formula; space group; case; theory; remark; result
4H-SiC; P63mc; Zn on Si's site, on the hexagonal site of Si, net spin 1 μB at charge -1 and 0 μB at charge -2; r2SCAN + one-dimensional multiphonon theory with HSE06 coupling; "from an extrapolated curve; other routes probably dominate; such values missed their lab check badly, and real capture can be far faster"; direct multiphonon-emission cross section for valence-band hole capture at 300 K, q = -2 1.1e-16 cm²
beta-Ga2O3; C2/m; N on O's site next to interstitial H, on the O site with 3 Ga neighbours at a mean 1.91 Å, net spin 1 μB at charge +3 and 0 μB at charge +2, in a metastable form at charge +2; HSE06 + one-dimensional multiphonon theory; "the pair isn't bound at some charges; other routes probably dominate; depends on where the coupling is taken; such values missed their lab check badly, and real capture can be far faster"; "direct MPE electron capture cross section at 300 K (initial charge +3) 1.7e-16 cm²; direct MPE electron capture cross section at 150 K (initial charge +3) 1.3e-16 cm²; direct MPE electron capture cross section at 450 K (initial charge +3) 2.6e-16 cm²; electron capture coefficient Cn at 300 K by direct multiphonon capture, initial charge state +3 3.9e-09 cm³/s; activation energy of the electron capture cross-section near 300 K, charge state +3 0.02 eV"
wurtzite GaN; P63mc; O on N's site next to interstitial H, net spin 1 μB at charge +1 and 0 μB at charge 0, in a metastable form at charge +1; DD-r2SCAN + one-dimensional multiphonon theory with HSE06 coupling; "one charge is never the lowest (negative U); the pair isn't bound at some charges; from an extrapolated curve; such values missed their lab check badly, and real capture can be far faster"; direct multiphonon-emission cross section for valence-band hole capture at 300 K, q = 0 1.7e-15 cm²
Si-I; -; bismuth on a lattice site adjacent to sulfur on a lattice site, total spin moment of 0 μB in the +1 charge state and 1 μB in the 0 charge state; DD-r2SCAN + one-dimensional multiphonon theory with HSE06 coupling; "it has rearranged away from the named sites; from an extrapolated curve; other routes probably dominate; such values missed their lab check badly, and real capture can be far faster"; direct MPE electron capture cross section at 300 K (initial charge +1) 7.2e-15 cm²
InGaZnO4; P2/m; Mg on Zn's site next to a vacancy of Zn, with its cations ordered, net spin 1 μB at charge +1 and 0 μB at charge 0; HSE06 + one-dimensional multiphonon theory; "one charge is never the lowest (negative U); near or past the s-wave limit, so it only shows fast capture; such values missed their lab check badly, and real capture can be far faster"; "direct multiphonon-emission cross section for valence-band hole capture at 300 K, q = 0 4.2e-14 cm²; direct multiphonon-emission cross section for valence-band hole capture at 150 K, q = 0 6.7e-14 cm²; direct multiphonon-emission cross section for valence-band hole capture at 450 K, q = 0 3e-14 cm²; Cp (300 K, direct multiphonon capture, defect charge q = 0 before capture) 3.4e-07 cm³/s; apparent activation energy Eσ for hole capture at charge 0, from the cross-section near 300 K -0.02 eV"
sinoite (Si2N2O); -; iron substitutional on silicon, total spin moment of 5 μB in the -1 charge state and 4 μB in the -2 charge state; r2SCAN + one-dimensional multiphonon theory with HSE06 coupling; such values missed their lab check badly, and real capture can be far faster; direct MPE electron capture cross section at 300 K (initial charge -1) 1.1e-24 cm²
beta-Si3N4; -; magnesium substitutional on silicon adjacent to a silicon-on-nitrogen antisite, 3-fold Si-coordinated N site, mean distance 1.73 Å, total magnetic moment 1 μB for q = 0 and 0 μB for q = -1, metastable configuration for q = -1; HSE06 + one-dimensional multiphonon theory; such values missed their lab check badly, and real capture can be far faster; "direct MPE electron capture cross section at 300 K (initial charge 0) 1.6e-18 cm²; direct MPE electron capture cross section at 150 K (initial charge 0) 1.2e-18 cm²; direct MPE electron capture cross section at 450 K (initial charge 0) 2.8e-18 cm²; electron capture coefficient Cn at 300 K by direct multiphonon capture, initial charge state 0 2.2e-11 cm³/s; activation energy of the electron capture cross-section near 300 K, charge state 0 0.03 eV"
monoclinic ZrO2; P21/c; Ta on Zr's site, net spin 0 μB at charge +1 and 1 μB at charge 0; HISS + one-dimensional multiphonon theory with HSE06 coupling; "from an extrapolated curve; near or past the s-wave limit, so it only shows fast capture; such values missed their lab check badly, and real capture can be far faster"; direct MPE electron capture cross section at 300 K (initial charge +1) 4.4e-13 cm²
α-Al2O3; -; carbon substitutional on aluminum, total spin moment of 0 μB in the +1 charge state and 1 μB in the 0 charge state; r2SCAN + one-dimensional multiphonon theory with HSE06 coupling; "other routes probably dominate; such values missed their lab check badly, and real capture can be far faster"; direct MPE electron capture cross section at 300 K (initial charge +1) 1.2e-16 cm²
2H-WSe2; P6_3/mmc; titanium substitutional on tungsten, total spin moment of 0 μB in the 0 charge state and 1 μB in the -1 charge state; DD-r2SCAN + one-dimensional multiphonon theory with HSE06 coupling; "the spin is unsure; from an extrapolated curve; other routes probably dominate; such values missed their lab check badly, and real capture can be far faster"; direct multiphonon-emission cross section for valence-band hole capture at 300 K, q = -1 1.7e-21 cm²
cubic Y2O3; Ia-3; Sc on Y's site, on the Y site with 6 O neighbours at a mean 2.28 Å, net spin 0 μB at charge 0 and 1 μB at charge -1; r2SCAN + one-dimensional multiphonon theory with HSE06 coupling; "from an extrapolated curve; such values missed their lab check badly, and real capture can be far faster"; direct MPE electron capture cross section at 300 K (initial charge 0) 2.2e-18 cm²
CuAu-type In0.5Ga0.5As; -; rhodium substitutional on gallium, total spin moment of 1 μB in the +1 charge state and 2 μB in the 0 charge state; HISS + one-dimensional multiphonon theory with HSE06 coupling; "the spin is unsure; from an extrapolated curve; such values missed their lab check badly, and real capture can be far faster"; direct multiphonon-emission cross section for valence-band hole capture at 300 K, q = 0 4.5e-14 cm²